Computed values

PBEsol gives tetragonal (P42/nmc) ZrO2 with Y on 6.25% of the cation sites and compensating vacancies on 1.56% of the O sites (clamped to the polar phase's (111) plane at 0% biaxial strain, in its own lowest orientation, one quasi-random Zr30Y2O63 cell) (remark: the same calculation in r2SCAN+rVV10 missed its lab check) an energy above the polar Pca2_1 film of 0.0 meV per formula unit.

PBEsol on r2SCAN geometries predicts that an extra Zn atom in amorphous AlN (mean over cells' lowest sites) (remark: not checked against measurements; a learned potential made the glass) has a (0/+2) CTL above the VBM of 1.13 eV.

scalar-relativistic r2SCAN gives an isolated pair of neutral Cd and Te atoms (lowest electronic state found, the interaction energy over the bare nuclei's repulsion) (remark: not checked against measurements) a screening function at r = 0.8 Å of 0.0157, a screening function at r = 0.9 Å of 0.0113, a screening function at r = 1 Å of 0.00798, a screening function at r = 1.1 Å of 0.00556, a screening function at r = 1.2 Å of 0.00387 and a screening function at r = 1.3 Å of 0.00269.

B2GP-PLYP-D3(BJ)//ωB97X-D3(BJ) gives the gas-phase dissociative electron attachment e⁻ + Zn(EtCp)2 → Zn(EtCp) + EtCp⁻ (remark: not checked against measurements) a thermochemical threshold Eth(0 K) of 0.88 eV.

transition-state theory on HSE06-D3(BJ)//r2SCAN+rVV10 predicts that the reaction O-H* + Ru(EtCp)2 → O-Ru(EtCp)* + EtCpH (Ru(EtCp)2 = bis(ethylcyclopentadienyl)ruthenium) at a full inhibitor layer of ethanol (bound by EtOH + OH* → C2H5O* + H2O; 4.1 per nm²), less one molecule per cell, on a-TiO₂ with a surface OH coverage of 4.1 per nm² (1.46 nm² surface unit cell, gas-phase pressure of 10 Pa) (remark: not checked against measurements; one patch of a glass that a learned potential made; the separated products may be too high; with estimated vibrations) has an Ea for desorption of the gaseous product (Arrhenius, 250 °C) of 1.27 eV and a log10 of the desorption rate constant of the gaseous product in s⁻¹ at 250 °C of 6.1.

r2SCAN+rVV10//rev-vdW-DF2 predicts that the reaction CH3* + O* → CH2* + OH* on Ir(211) (remark: not checked against measurements) has a reaction energy at infinite separation of the adsorbed species of -0.16 eV.

HSE06 predicts that an O vacancy occupied by a single H atom in amorphous In-Ga-Zn-O (In:Ga:Zn = 3:1:2) (3-site average, local environment 3 In + 1 Zn) (remark: a learned potential made the glass; not checked against measurements) has a ΔE per H for filling the vacancy from H₂(g), q = +2 (empty) → +1 (filled), EF = E_CBM (negative = favorable) of 0.26 eV.

HISS gives one F atom replacing one O atom in amorphous In-Ga-Zn oxide (In:Ga:Zn atomic ratio 10:1:1) (on the site of a host O formerly bound to In (2.15 Å), In (2.15 Å), In (2.21 Å) and In (2.21 Å)) (remark: a learned potential made the glass; not checked against measurements; one site in one model) a (-1/+1) CTL below the CBM of -1.73 eV.

HSE06 (relaxed in HSE06) gives one F atom replacing one O atom in amorphous In-Ga-Zn oxide (In:Ga:Zn atomic ratio 1:4:1) (at the oxygen site bound to gallium at 1.81 and 1.91 Å and to indium at 2.12 Å before defect formation) (remark: a learned potential made the glass; not checked against measurements; one site in one model) an incorporation energy of ½F₂ into the O vacancy (initial charge 0, final charge +1, Fermi energy at the CBM, negative if exothermic) of -4.79 eV and an incorporation energy of ½F₂ into the O vacancy (initial charge +2, final charge +1, Fermi energy at the CBM, negative if exothermic) of -4.12 eV.

DLPNO-CCSD(T)/CBS//B3LYP-D4 plus ωB97M-V/SMD solvation gives the Si-O bond-breaking step in wet etching of low-k SiCOH (modeled by the Si(CH₃)₃-OSiH₃ cluster) by aqueous HF₂⁻ (associative attack at 1 molar etchant, with 3 more water molecules included explicitly) (remark: this method missed its lab check) a free energy of the pre-reaction complex with respect to the isolated reactants at 25 °C of 31.8 kJ/mol, a ΔG_TS1 relative to the sum of the isolated reactants (Si–F bond making, T = 25 °C) of 87.7 kJ/mol, a Gibbs free energy of the intermediate (adduct) relative to the separated reactants at 25 °C of 79.9 kJ/mol and a ΔGPC relative to isolated reactants (T = 25 °C) of 29.0 kJ/mol.

r2SCAN gives an In atom (bonded to 6 O; to 5 O without the defect; 2.63 Å from the defect) at interstitial H (charge -1; as a hydroxyl; nearest metals In at 2.6 Å, In at 2.7 Å, In at 2.8 Å, In at 2.9 Å and In at 2.9 Å) in amorphous In2O3 (remark: such values missed their lab check, which had only other elements; a learned potential made the glass; it may ionize in a larger cell; metals trap two of the electrons, and in HSE06 such forms are almost never as stable as charge +1; includes a lasting rearrangement of the glass) a ¹¹⁵In nuclear quadrupole coupling constant (C_Q) of -332 MHz and an electric field gradient asymmetry parameter of 0.15.

RPBE on rescaled r2SCAN geometries predicts that a free-standing 0.27 nm thick (11-20) film of Ru [P63/mmc] (2 atomic layers) (remark: this method missed its lab check on elements' work functions) has a work function Φ of 4.36 eV.

ωB97M-V/C-PCM//B3LYP-D4 predicts that Ge–H bond cleavage by F⁻ in the germanium cluster model Ge(GeH₃)₂(OH)–H in aqueous solution (3 additional explicit water molecules, 1 M etchant, direct pathway without adduct formation) (remark: this method missed its lab check; rough, as its top isn't a saddle; ωB97M-V's barriers for Ge and SiGe are far above those from measured etch rates) has an effective activation Gibbs energy at 25 °C (maximum rise above the lowest preceding minimum, reactants included) of 142.4 kJ/mol and a log10 of the Eyring rate constant per bond (s⁻¹) at 25 °C and 1 M etchant of -12.2.

r2SCAN-D4//ωB97X-D3(BJ) predicts that the gas-phase dissociative ionization e⁻ + Ta(NEt2) → Ta⁺ + NEt2 + 2 e⁻ (remark: not checked against measurements; an atom's spin-orbit lowering may be too small) has a thermochemical threshold Eth(0 K) of 10.90 eV.

PBEsol predicts that Y₃Zn₁₁ [No. 71] (r2SCAN-optimized geometry with lattice parameters a < b < c) has a vF (Fermi-surface average) of 5.35 ×10⁵ m/s.

r2SCAN+rVV10 predicts that one triplet O2 molecule in vitreous HfSiO₄ (at one cell's bottleneck, in a ring of 3 Hf, 4 Si and 7 O atoms, centred 1.56 Å from the nearest atom of the undisturbed glass, closest contact O to O 2.44 Å, at the transition state) (remark: a learned potential made the glass; the search can miss sites where the gas takes an electron or reacts) has a net charge of the molecule from Bader analysis of -0.10 e, a fraction of the free-molecule spin retained on the molecule of 0.93, an intramolecular bond length of 1.235 Å, a Δr_max of the host atoms of 0.96 Å and an E_strain (glass) of 1.12 eV.